optB88-vdW gives CdY2ScN in P4/mmm (remark: doubtful: it includes the strain energy of another functional's geometry) a formation energy of -1.04 eV/atom. r2SCAN gives TiMoGe4 in F222 a formation energy of -0.21 eV/atom. r²SCAN+rVV10 predicts that cubic AuIrV$_6$ in No. 200 has a formation energy of -0.31 eV/atom. PBEsol gives RuPtCuAl3 in I4/mmm a formation energy of -0.68 eV/atom. PBEsol gives TlAg2InCl6 in R-3 a formation energy of -0.85 eV/atom. r2SCAN gives monoclinic RhSc$_5$ in No. 12 a formation energy of -0.35 eV/atom. HSE06 gives trigonal AgGa$_3$La$_2$ in No. 156 a formation energy of -0.66 eV/atom. r2SCAN predicts that Mg3ZnGe4As8 in P1 has a formation energy of -0.32 eV/atom. optB86b-vdW predicts that rhombohedral Co$_3$Ru in No. 166 (remark: doubtful: it includes the strain energy of another functional's geometry) has a formation energy of 0.17 eV/atom. LDA gives tetragonal ordered Ga$_2$Sb$_{0.5}$As$_{0.5}$Bi in No. 82 (remark: doubtful: it includes the strain energy of another functional's geometry) a formation energy of -0.08 eV/atom. LDA predicts that monoclinic CaF$_6$S in No. 5 (remark: doubtful: it includes the strain energy of another functional's geometry) has a formation energy of -2.62 eV/atom. MACE-MPA-0 (machine-learned potential) predicts that Ir8CoRu in P4/m has a formation energy of 0.00 eV/atom. r2SCAN gives Ti3Zn2CuGa6 in C2/m a formation energy of -0.42 eV/atom. PBEsol gives monoclinic Al$_2$As$_2$InP in No. 6 a formation energy of -0.38 eV/atom. r2SCAN gives orthorhombic InLaSe$_3$ in No. 62 a formation energy of -1.49 eV/atom. HSE06 predicts that monoclinic Ga$_4$O$_{12}$Sb$_3$Sc in No. 3 has a formation energy of -1.84 eV/atom.